SiF3I* on Co/Si-terminated CoSi2(110); rev-vdW-DF2; shortest I–Co bond length between adsorbate and surface: 2.73 angstrom; F–Si bond length in the adsorbate: 1.58 angstrom; Si–I bond length in the adsorbate: 2.44 angstrom
GaAl3P4 (P-43m), Li on Ga's site, an ordered alloy; DD-RSH-CAM (remark: not converged with the cell's size); luminescence band width at 300 K for capture of an electron by the defect with charge -1: 0.37 eV
amorphous In-Ga-Zn-O (In:Ga:Zn = 1:3:2), O atom (neighbours In at 2.05 Å (which has 5 O), In at 2.08 Å (5 O), Zn at 2.22 Å (5 O)), defect-free quenched configuration #7, spectral broadening 1 eV, measured ZnO peak used as the energy calibration standard; r2SCAN with a full core hole (remark: such values missed their lab check; a learned potential made the glass); X-ray absorption onset E_onset at the O K edge (0.25 Mb criterion): 530.41 eV; O K-edge XAS centroid (528–548 eV): 537.94 eV; E_peak (O K-edge XAS, peak 1 of 3): 531.8 eV; O K-edge NEXAFS peak energy (2nd peak out of 3): 537.0 eV; E_peak (O K-edge absorption, peak 3 of 3): 542.0 eV
o-HfO2 (Pca21, orthorhombic), substitutional C on the O site, 4-fold Hf-coordinated O site, mean distance 2.18 Å, total magnetic moment 1 μB for q = -1 and 0 μB for q = -2; DFT-HSE06 (remark: such barriers missed their lab check, and real ones can be far lower); classical electron capture barrier at charge -1 from the configuration coordinate diagram: 0.87 eV; Marcus electron-capture barrier, q = -1: 0.87 eV; nonradiative hole capture barrier in the Marcus approximation, charge state -2 before capture: 0.97 eV
RhSi (Pnma), He trapped at a vacancy of Rh, He next to 6 Si and 4 Rh; PBEsol on rescaled r2SCAN geometries (remark: not checked against measurements); binding energy of interstitial helium to the vacancy excluding ZPE (positive for attraction): 2.16 eV; trapping energy of interstitial helium at the vacancy (positive if trapping is favourable, including r2SCAN zero-point energy): 2.19 eV
wurtzite GaN, Li–Si complex (Li_Ga–Si_Ga), net charge 0, electron spin 1/2, roughly Cs local symmetry; DD-PBE0 on HSE06 geometries; total gallium spin population: -0.01 electrons; total lithium spin population: 0.02 electrons; total nitrogen spin population: 1.00 electrons; total silicon spin population: 0.00 electrons
monoclinic ZrO2 (P21/c), Ge on Zr's site next to Si on Zr's site, charge +1, spin 1/2, about C1 symmetry, nucleus: O with 1 Si at 1.67 Å and 2 Zr at 2.44 to 2.61 Å, 2.14 Å from the atom with the most spin; DFT-HSE06; isotropic ¹⁷O HFCC: -72.8 MHz; ¹⁷O anisotropic hfi parameter (A∥ − a)/2: -64.2 MHz; C_Q(¹⁷O): 6.54 MHz; asymmetry parameter η: 0.30; spin-up minus spin-down electron count in the atom's Voronoi cell: 0.388 electrons; local s-channel spin population (PAW-sphere projection): 0.012 electrons
TaC (Fm-3m, cubic), vacancy-assisted Fe migration, on the Ta sublattice, in a pair with one Ta vacancy; PBEsol on r2SCAN geometries (remark: not checked against measurements; activation energies built on it missed their lab check); activation energy for migration in three dimensions: 4.43 eV; maximum saddle-point energy of the dopant-moving jumps, with the lowest dopant–vacancy pair as zero: 1.67 eV
gas-phase abstraction Rh(EtCp)(CO)2 + H → Rh(cyclo[C(CHCH3)CHCHCHCH])(CO)2 + H2; transition-state theory with Eckart tunneling on PBE0-D3(BJ)//ωB97X-D3(BJ) (remark: not checked against measurements); log10 of the high-pressure-limit rate constant (cm³ molecule⁻¹ s⁻¹) at 100 °C: -12.2; log10 of the high-pressure-limit rate constant (cm³ molecule⁻¹ s⁻¹) at 200 °C: -11.9; log10 of the high-pressure-limit rate constant (cm³ molecule⁻¹ s⁻¹) at 300 °C: -11.7; log10 of the high-pressure-limit rate constant (cm³ molecule⁻¹ s⁻¹) at 400 °C: -11.5
the gas-phase ligand exchange B(CH3)3 + Si(CH3)3(N(CH3)2) → B(CH3)2(N(CH3)2) + Si(CH3)4; transition-state theory with Eckart tunneling on ωB97M-V//ωB97X-D3(BJ) (remark: not checked against measurements); log10 of the high-pressure-limit rate constant (cm³ molecule⁻¹ s⁻¹) at 100 °C: -37.1; log10 of the high-pressure-limit rate constant (cm³ molecule⁻¹ s⁻¹) at 200 °C: -32.9; log10 of the high-pressure-limit rate constant (cm³ molecule⁻¹ s⁻¹) at 300 °C: -30.0; log10 of the high-pressure-limit rate constant (cm³ molecule⁻¹ s⁻¹) at 400 °C: -28.0
gaseous C15H30N3O6Sb (SMILES CCN(CC)C(=O)[O][Sb]([O]C(=O)N(CC)CC)[O]C(=O)N(CC)CC), corresponding to the crystal of space group R-3 with a primitive cell of 2 formula units; rev-vdW-DF2; lowest normal-mode frequency (harmonic): 13 cm⁻¹
Q³ α-cristobalite SiO2(101) surface (4.9 SiOH nm⁻²), loss peak (mostly the O-H stretch of hydrogen-bonded OH bonded to Si; the lower in wavenumber of 2 such) in the infrared difference spectrum (after less before, reacting groups only, field normal to the surface, 20 cm-1 line width) of the step Hf-O-H* + AlMe3 → Hf-O-AlMe2* + CH4 (earlier: HfCl4 binds at O-H and loses Cl as HCl, then H2O replaces the grafted group's Cl with OH, releasing HCl (three times)), computational cell 1.6 nm² in area; r2SCAN+rVV10 (remark: not checked against measurements; the product may have lower forms); loss of infrared intensity per cell, expressed as that of a single line of equal height: 71 km/mol
a-In-Zn-O (cation ratio In:Zn = 1:3), O atom (bonded to 3 In and 1 Zn; 3.82 Å from the defect) at an O vacancy holding one H (charge -1; as H on metal; the missing O was bonded to 1 In and 3 Zn; nearest metals Zn at 1.9 Å, Zn at 2.1 Å, Zn at 2.1 Å, In at 2.2 Å and Zn at 3.1 Å); LAK on r2SCAN geometries (remark: such values missed their lab check; a learned potential made the glass; it may ionize in a larger cell; metals trap two of the electrons, and in HSE06 such forms are almost never as stable as charge +1); ¹⁷O quadrupolar coupling constant C_Q: 3.89 MHz
amorphous In-Ga-Zn-O (In:Ga:Zn = 3:2:1), O atom (bonded to 3 In and 1 Ga at 1.89 to 2.36 Å), sample 5, generated by quenching, no defect introduced; LAK on r2SCAN geometries (remark: such values missed their lab check; a learned potential made the glass); ¹⁷O quadrupolar coupling constant C_Q: 2.84 MHz
aqueous reaction Zr(OSiH3)2(OH)-OSiH3 + HF (Zr–O cleavage, Zr silicate cluster model), 3 additional explicit H₂O, etchant at 1 mol L⁻¹, path starting with binding of the new group at the metal center; B3LYP-D4/C-PCM (remark: this method missed its lab check; the metal has fewer neighbors than in many solids, so may react far more easily than its film; the metal may hold too few waters; ωB97M-V's barriers on metals are below measured ones; forms with a further bridge, which can be much lower, were left out); ΔG at 25 °C from the lower to the upper of the two points defining the ωB97M-V barrier: 54.8 kJ mol⁻¹
diffusion of the pair of substitutional Sb and a vacancy on Si sites along the (131) twin boundary in C54 TiSi2, axis convention a < b < c (shortest to longest); DFT-PBEsol (remark: not checked against measurements); defect segregation energy with respect to bulk TiSi2 (negative = bound): -1.30 eV
interstitial O near the interface of SiO2 on the polar faces of Al0.25Ga0.75N, 2.4 Å into the Al0.25Ga0.75N from interface 2, the N face, (000-1), of Al0.25Ga0.75N against SiO2, bonded to 2 Al + 2 Ga at charge +2, bonded to 2 Al + 1 Ga at charge -2; DFT-r2SCAN (remark: one site in one model; includes a wider rearrangement of the stack; the defect moves or rebonds away from this site; the same calculation in HSE06 missed its lab check); (+2/0) charge transition level above the VBM of Al0.25Ga0.75N: 1.02 eV
a-InGaZnO4 (6.9 OH/nm²), band of the bend of OH bonded to two Zn (mixed with the bend of OH bonded to Ga and In; the lower in wavenumber of 2 such; one mode per cell) at the reacting site after the step O-SiH2(NEt2)* + H2O → O-SiH2(OH)* + HNEt2 (earlier: SiH2(NEt2)2 binds at O-H and loses NEt2 as HNEt2), computational cell 1.2 nm² in area; DFT-PBEsol (remark: not checked against measurements; one small patch, and a learned potential made the glass; the product may have lower forms; rough, from few k-points); IR intensity per cell summed over both in-plane directions: 15 km/mol
amorphous Al2O3 with fluorine, reconstructed, one impact of a neutral 15 eV Ar atom, incident normally, aim point 0.1 Å from the uppermost atom, F, path passing F 1.3 Å above the top at 0.07 Å and Al at the top at 0.98 Å, slab at 0 K, at the instant the projectile feels the largest force; PBEsol on r2SCAN geometries (remark: not checked against measurements; one trajectory, not a mean; a learned potential made the glass); potential energy change ΔE_pot from the resting slab and far-off projectile: 5.83 eV
ordered PbZr0.5Ti0.5O3 (R3m, rhombohedral), substitutional Pt on the Zr site, dopant-favourable growth limit, (Δμ_Pt, Δμ_Zr) = (-0.12, -9.04) eV with respect to the elements; r2SCAN with HSE06 band edges (remark: not checked against measurements); defect formation energy ΔH_D,q (q = -4, E_F = E_V): 9.40 eV; energy of defect formation with the Fermi level at the gap centre: 0.42 eV
TiAl (P4/mmm, tetragonal), L1₀ structure, [100] tensile loading, all other stress components relaxed; DFT-r2SCAN (remark: run without spin, though a magnetic state lies lower at the highest stress); stored elastic energy at 1% elongation: 0.7 meV per atom; stored elastic energy at 2.5% elongation: 4.3 meV per atom; stored elastic energy at 5% elongation: 17.0 meV per atom; stored elastic energy at 7.5% elongation: 37.7 meV per atom; stored elastic energy at 10% elongation: 65.5 meV per atom; stored elastic energy at 12.5% elongation: 99.2 meV per atom
Ta5N6 (P63/mcm, hexagonal), substitutional Cd on the Ta site, lowest-energy inequivalent site; optB86b-vdW on r2SCAN geometries (remark: not checked against measurements); dissolution energy of Cd with elemental bulk Cd and Ta as reference states: 3.47 eV
the reaction I2* → 2 I* on Ni/Si-terminated NiSi(111) precovered with 13.0 O per nm², 1.16 nm² cell; harmonic transition-state theory on RPBE//rev-vdW-DF2 (remark: the surface itself rearranges; the layer rearranges into a lower form than its reference; an adsorbed state may be short-lived; the layer has a lower arrangement that the search missed; counts from the reactant's rearranged layer; the top may be too high, as its layer is in a higher form than the reactant's; may include a further rebuilding of the surface; only an estimate, as no saddle converged); log10 of the rate constant of the forward reaction in s⁻¹ at 200 °C: 4.3; log10 of the rate constant of the forward reaction in s⁻¹ at 300 °C: 5.7; log10 of the rate constant of the forward reaction in s⁻¹ at 400 °C: 6.7
bare p(2×2) buckled-dimer (100) surface of germanium modified by adding 6.3 HCl per square nanometer, recoil ejection of GeHCl2 from the surface, center-of-mass impulse on GeHCl2 along the outward normal, with its Ge atom 1.80 Å below the highest atom and 1 Ge-Ge bond to the substrate, cell area 1.28 nm², T = 0 K; DFT-r2SCAN (remark: this method missed its lab check on differences between elements' cohesive energies); energy required to fully detach neutral GeHCl2 without re-optimisation of either fragment: 2.31 eV
MoSi2 (P6222, hexagonal), C40 crystal, shear plane (0001), shear direction [01-10], cell otherwise free to relax; DFT-r2SCAN (remark: treated as a metal, though r2SCAN gives it a small gap); true shear stress at a shear strain of 21%: 27.1 GPa; true shear stress at a shear strain of 22.3%: 27.4 GPa; true shear stress at a shear strain of 24.5%: 26.7 GPa; true shear stress at a shear strain of 28%: 16.9 GPa
the reaction Ru(cymene)(chd)* → Ru(chd)* + cymene* on Ru(10-15) precovered with 5.9 O per nm², 1.69 nm² cell, chd: 1,3-cyclohexadiene, cymene: p-cymene; harmonic transition-state theory on RPBE//rev-vdW-DF2 (remark: the barrier may be far too high, as the path may not begin at the reactant's lowest pose; the layer rearranges into a higher form than its reference, and a lower one may exist; the search may have missed a lower arrangement of the layer; the path may rise further; only an estimate, as no saddle converged; may be too fast, as any rise to the separated fragments isn't counted); log10(s_r) at 300 °C, with s_r the reactive sticking coefficient without blocking by the layer: -17.3
the reaction WO2Cl2* + Si* → WO2Cl* + SiCl* on Si-terminated tetragonal WSi2(112) precovered with 12.9 O per nm², 1.24 nm² cell; RPBE//rev-vdW-DF2 (remark: the barrier may be far too high, as the path may not begin at the reactant's lowest pose; the surface itself rearranges; the layer rearranges into a higher form than its reference, and a lower one may exist; may include a further rebuilding of the surface; only an estimate, as no saddle converged; it binds differently on the clean surface); ΔE_a,app (covered − clean), with gas-phase reference states: 5.64 eV
gas-phase abstraction Rh(acac)(cod) + CH3 → Rh(cyclo[CH2CH2CHCHCH2CHCHCH])(acac) + CH4, acac: acetylacetonate, cod: 1,5-cyclooctadiene; ωB97M-V//ωB97X-D3(BJ) (remark: this method missed its lab check on transition metals' reaction enthalpies); molar reaction enthalpy Δ_rH at T = 298 K: -69.5 kJ mol⁻¹; Gibbs free energy of reaction at 100 °C and 1 bar: -72.7 kJ mol⁻¹; Gibbs free energy of reaction at 200 °C and 1 bar: -73.4 kJ mol⁻¹; Gibbs free energy of reaction at 300 °C and 1 bar: -73.9 kJ mol⁻¹; Gibbs free energy of reaction at 400 °C and 1 bar: -74.5 kJ mol⁻¹
a-Ga-Zn-O (cation ratio Ga:Zn = 2:1), O atom (neighbours Ga at 1.86 Å (which has 5 O), Ga at 1.87 Å (5 O), Zn at 1.93 Å (4 O); 3.87 Å from the defect) at an O vacancy holding one H (charge +1; as H on metal; the missing O was bonded to 3 Ga; nearest metals Ga at 1.6 Å, Ga at 2.2 Å, Ga at 2.7 Å, Zn at 3.2 Å and Ga at 3.5 Å); r2SCAN ΔSCF (remark: not checked against measurements; a learned potential made the glass; without the cell's charged background, about 0.2 eV higher per unit of positive charge); O 1s core-level shift (CLS) from the mean O binding energy in the pristine film: -0.17 eV
CuAl2 (I4/mcm, tetragonal), randomly distributed substitutional Ni on Cu sites, 24.8 defects per 100 lattice sites, i.e. 74% of the Cu sublattice; LDA on PBEsol geometries; N(E_F): 0.40 states/(eV atom)
amorphous In-Ga-Zn-O (In:Ga:Zn = 3:1:2), O atom (bonded to 3 In and 1 Zn; 3.81 Å from the defect) at interstitial H (charge -1; as a hydroxyl; nearest metals Ga at 2.3 Å, Zn at 2.5 Å, In at 2.6 Å, In at 2.8 Å and Zn at 2.8 Å); DFT-r2SCAN (remark: such values missed their lab check; a learned potential made the glass; it may ionize in a larger cell; metals trap two of the electrons, and in HSE06 such forms are almost never as stable as charge +1); ¹⁷O quadrupolar coupling constant C_Q: -2.08 MHz; electric field gradient asymmetry parameter: 0.81
MoS2 in the monolayer limit, one impact of a neutral 25 eV Ne atom, θ = 0° from the surface normal, impact parameters b_1 = 1.44 Å and b_2 = 1.89 Å (both top-layer S), T_slab = 0 K, depth = 0 at the topmost host atom, negative above; r2SCAN molecular dynamics (remark: one trajectory, not a mean); E_k(slab) after 0.8 fs: 0.00 eV; E_k(slab) after 5 fs: 0.00 eV; E_k(slab) after 9.3 fs: 0.01 eV; E_k(slab) after 13.7 fs: 0.19 eV; E_k(slab) after 16.6 fs: 0.74 eV; E_k(slab) after 18.7 fs: 1.44 eV